{"compound": "Sn2BiKO6", "space_group": "R3, no. 146", "method": "DFT-r2SCAN", "E_form [eV atom⁻¹]": -1.73}